Q: What does r²SCAN give for the (001) surface of LiCuIn4 in I4/mcm?
A: The surface energy γ is 0.52 J m⁻².